DFT results

hexagonal InN (P63mc) with Te substituting for 6.25% of the N atoms (2.0×10²¹ cm⁻³), periodic charge-neutral doping, pristine r2SCAN lattice constants, SOC not included by HSE06 on r2SCAN geometries (remark: this method missed its lab check) → EF relative to the VB edge 2.303 eV, blue shift of the absorption edge 1.922 eV, optical effective mass of the conduction electrons 0.523 m0, bare plasma frequency ωp 2.30 eV
I-doped SnO2 (P42/mnm, 3.12% of O sites substituted, 1.7×10²¹ cm⁻³), neutral-dopant supercell, cell held at the pristine r2SCAN lattice, mirror-only site symmetry, spin-orbit coupling omitted by r²SCAN (remark: the same calculation in HSE06 missed its lab check; the host is distorted throughout the cell; another form is close in energy, and other methods may prefer it; the Fermi level is uncertain) → EF relative to the VB edge 3.553 eV, blue shift of the absorption edge 2.003 eV
F-43m GaP containing 7.7×10²⁰ cm⁻³ of Sn_Ga defects (3.12% of Ga sites), periodic charge-neutral doping, pristine r2SCAN lattice constants, SOC not included by TASK on r2SCAN geometries (remark: the same calculation in HSE06 missed its lab check; the sampled k-points may miss some valleys) → EF relative to the VB edge 2.501 eV, optical effective mass of the conduction electrons 0.452 m0, bare plasma frequency ωp 1.53 eV
Re-doped β-Ga2O3 (C2/m, 4.17% of Ga sites substituted, 1.6×10²¹ cm⁻³), charge-neutral periodic doping, site bonded to 6 oxygen atoms, cell fixed to the undoped r2SCAN lattice, dopant site symmetry m, no spin-orbit interaction by TASK on r2SCAN geometries (remark: the same calculation in HSE06 missed its lab check; dopant states pin the Fermi level, so the carrier count is an estimate) → EF relative to the VB edge 4.303 eV, blue shift of the absorption edge 0.242 eV
crystalline InGaZnO4 (R3m) at a substitutional Ge doping level of 1.4×10²¹/cm³ (Zn-site fraction 11.1%), Ga and Zn ordered into separate layers, periodic C1h impurity centers in the neutral charge state, lattice vectors from r2SCAN before doping, SOC off by LAK on r2SCAN geometries (remark: the same calculation in HSE06 missed its lab check) → EF relative to the VB edge 3.816 eV, blue shift of the absorption edge 1.841 eV, optical effective mass of the conduction electrons 0.601 m0, bare plasma frequency ωp 2.50 eV
F-43m CdTe containing 9.0×10²⁰ cm⁻³ of Br_Te defects (6.25% of Te sites), neutral dopant repeated periodically, cell clamped at the dopant-free r2SCAN+rVV10 lattice, SO coupling ignored by LAK on r2SCAN geometries (remark: the same calculation in HSE06 missed its lab check; the Fermi level is uncertain; the sampled k-points may miss some valleys) → EF relative to the VB edge 2.388 eV, blue shift of the absorption edge 1.089 eV
MgZnO2 (Pmc21) with Al on 6.25% of the Mg sites (1.3×10²¹ cm⁻³), ordered alloy, periodic array of neutral dopants, at the undoped r2SCAN lattice, no spin-orbit coupling by HSE06 on r2SCAN geometries (remark: this method missed its lab check) → EF relative to the VB edge 4.790 eV, blue shift of the absorption edge 0.960 eV, optical effective mass of the conduction electrons 0.476 m0, bare plasma frequency ωp 1.96 eV
Zn2SnO4 (P4122) doped to 1.5×10²¹ cm⁻³ with Sb on the Sn sublattice (12.5% of sites), periodic charge-neutral doping, pristine r2SCAN lattice constants, SOC not included by LAK on r2SCAN geometries (remark: the same calculation in HSE06 missed its lab check; the Fermi level is uncertain) → EF relative to the VB edge 3.508 eV, blue shift of the absorption edge 1.240 eV
fluorine-doped cubic SrTiO3 (space group Pm-3m), 4.17% O-site substitution, 2.1×10²¹ cm⁻³, periodic charge-neutral doping, pristine r2SCAN lattice constants, SOC not included by TASK on r2SCAN geometries (remark: the same calculation in HSE06 missed its lab check; forms that distort the whole host were lower) → EF relative to the VB edge 3.157 eV, optical effective mass of the conduction electrons 0.898 m0, bare plasma frequency ωp 1.79 eV
wurtzite CdSe (P63mc) with Al on 1.39% of the Cd sites (2.4×10²⁰ cm⁻³), periodic array of neutral dopants, at the undoped r2SCAN+rVV10 lattice, no spin-orbit coupling by LAK on r2SCAN geometries (remark: the same calculation in HSE06 missed its lab check) → EF relative to the VB edge 2.196 eV, blue shift of the absorption edge 0.817 eV, optical effective mass of the conduction electrons 0.270 m0, bare plasma frequency ωp 1.12 eV
Si3Ge (P-4m2) doped with antimony to 3.8×10²⁰ cm⁻³ (1.04% of the silicon sites), ordered-alloy crystal, periodically repeated neutral dopant, C2v site next to 2 Si and 2 Ge, fixed undoped r2SCAN cell, no spin–orbit coupling by HSE06 on r2SCAN geometries (remark: this method missed its lab check; another form is close in energy, and other methods may prefer it; the sampled k-points may miss some valleys) → EF relative to the VB edge 1.173 eV, optical effective mass of the conduction electrons 0.420 m0, bare plasma frequency ωp 1.11 eV
Pmc2₁ MgZnO2 with an Zr-for-Mg substitution level of 3.12% (6.6×10²⁰ cm⁻³), ordered alloy supercell, periodic charge-neutral doping, pristine r2SCAN lattice constants, SOC not included by TASK on r2SCAN geometries (remark: the same calculation in HSE06 missed its lab check) → EF relative to the VB edge 4.667 eV, blue shift of the absorption edge 0.897 eV, optical effective mass of the conduction electrons 0.513 m0, bare plasma frequency ωp 1.89 eV
InAlP2 (P-4m2) doped with silicon to 3.4×10²⁰ cm⁻³ (3.12% of the indium sites), ordered alloy supercell, periodic charge-neutral doping, pristine r2SCAN lattice constants, SOC not included by TASK on r2SCAN geometries (remark: the same calculation in HSE06 missed its lab check; the band is ill-defined at some k-points; the sampled k-points may miss some valleys) → EF relative to the VB edge 2.512 eV, optical effective mass of the conduction electrons 0.558 m0, bare plasma frequency ωp 0.917 eV
BP (F-43m) with S on 3.12% of the P sites (1.3×10²¹ cm⁻³), periodic array of neutral dopants, at the undoped r2SCAN lattice, no spin-orbit coupling by LAK on r2SCAN geometries (remark: the same calculation in HSE06 missed its lab check) → EF relative to the VB edge 2.034 eV, optical effective mass of the conduction electrons 0.440 m0, bare plasma frequency ωp 2.05 eV
MgZnO2 (Pmc21) with Si replacing 12.5% of the Mg atoms, i.e. 2.6×10²¹ Si atoms per cm³, ordered alloy supercell, periodic charge-neutral doping, pristine r2SCAN lattice constants, SOC not included by HSE06 on r2SCAN geometries (remark: this method missed its lab check; the Fermi level is uncertain) → EF relative to the VB edge 5.585 eV, blue shift of the absorption edge 1.777 eV
InAlP2 (P-4m2) with S on 1.56% of the P sites (3.4×10²⁰ cm⁻³), ordered alloy, periodic array of neutral dopants, at the undoped r2SCAN lattice, no spin-orbit coupling by r²SCAN (remark: the same calculation in HSE06 missed its lab check; the sampled k-points may miss some valleys) → EF relative to the VB edge 2.078 eV, optical effective mass of the conduction electrons 0.438 m0, bare plasma frequency ωp 1.03 eV